First-principles data

At the HSE06 (partly with r2SCAN force constants) + T-matrix and Boltzmann transport level, an interstitial manganese atom in 4H-SiC (4H polytype, +1 charge state, defect concentration 1×10²⁰ cm⁻³, free-carrier scattering neglected, directionally averaged) (remark: the same calculation in r2SCAN missed its lab check on dopants that give free carriers; the defect's scattering is probably a little low) shows a lattice thermal conductivity at 200 K of 391 W/(m K), a lattice thermal conductivity at 400 K of 171 W/(m K) and a lattice thermal conductivity at 600 K of 115 W/(m K). According to r2SCAN + T-matrix and Boltzmann transport, a substitutional cobalt impurity at the boron site in cubic BAs (charge state -1, 3 unpaired electrons, free-carrier scattering neglected, defect concentration 1 × 10²⁰ cm⁻³) (remark: this method missed its lab check on dopants that give free carriers; leaves out scattering by the defect's spin or reorientation) has a lattice thermal conductivity at 200 K of 218 W/(m K), a lattice thermal conductivity at 400 K of 136 W/(m K) and a lattice thermal conductivity at 600 K of 106 W/(m K). According to PBEsol (partly with r2SCAN force constants) + T-matrix and Boltzmann transport, a substitutional sulfur atom in diamond (C) (charge +2, defect conc. 1E20 cm-3, w/o free-carrier scattering) (remark: the same calculation in r2SCAN missed its lab check on dopants that give free carriers; from a small supercell, whose images affect the defect strongly) has a lattice thermal conductivity at 200 K of 2030 W/(m K), a lattice thermal conductivity at 400 K of 721 W/(m K) and a lattice thermal conductivity at 600 K of 541 W/(m K). At the r2SCAN + T-matrix and Boltzmann transport level, the oxygen monovacancy (V_O) in alpha-Ga$_2$O$_3$ [R$\bar{3}$c, #167] (charge state 0, defect concentration 1×10²⁰ cm⁻³, orientational average) (remark: this method missed its lab check; may not be converged in the phonon mesh; the change in the bonds probably reaches beyond the atoms calculated; a lower structure may have been missed; this charge state may not be the stable one) shows a lattice thermal conductivity at 200 K of 21.9 W/(m K), a lattice thermal conductivity at 400 K of 10.4 W/(m K) and a lattice thermal conductivity at 600 K of 6.96 W/(m K). At the PBEsol (partly with r2SCAN force constants) + T-matrix and Boltzmann transport level, an interstitial fluorine atom in zincblende GaP [F$\bar{4}$3m, #216] (charge -1, defect conc. 1E20 cm-3, w/o free-carrier scattering) (remark: the same calculation in r2SCAN missed its lab check on dopants that give free carriers; the defect's scattering is probably a little low) shows a lattice thermal conductivity at 200 K of 69.5 W/(m K), a lattice thermal conductivity at 400 K of 36.4 W/(m K) and a lattice thermal conductivity at 600 K of 24.9 W/(m K). According to HSE06 (partly with r2SCAN force constants) + T-matrix and Boltzmann transport, a substitutional barium impurity at the magnesium site in rocksalt MgO (with 1 × 10²⁰ cm⁻³ of charge-neutral defects) (remark: the same calculation in r2SCAN missed its lab check) has a lattice thermal conductivity at 200 K of 46.5 W/(m K), a lattice thermal conductivity at 400 K of 27.2 W/(m K) and a lattice thermal conductivity at 600 K of 18.8 W/(m K). At the PBEsol (partly with r2SCAN force constants) + T-matrix and Boltzmann transport level, Te on As's site in zinc-blende InAs [F-43m] (charge +1, no free-carrier scattering, 1e20 defects/cm³) (remark: the same calculation in r2SCAN missed its lab check on dopants that give free carriers; the defect's scattering is probably a little low; the host's gap nearly or wholly closes in this functional) shows a lattice thermal conductivity at 200 K of 23.1 W/(m K), a lattice thermal conductivity at 400 K of 11.3 W/(m K) and a lattice thermal conductivity at 600 K of 7.13 W/(m K). At the HSE06 (partly with r2SCAN force constants) + T-matrix and Boltzmann transport level, interstitial N in diamond cubic Si [Fd-3m] (neutral, 1 unpaired electron, 1e20 defects/cm³) (remark: the same calculation in r2SCAN missed its lab check; leaves out scattering by the defect's spin or reorientation; from a small supercell, whose images affect the defect strongly) shows a lattice thermal conductivity at 200 K of 168 W/(m K), a lattice thermal conductivity at 400 K of 79.0 W/(m K) and a lattice thermal conductivity at 600 K of 53.4 W/(m K).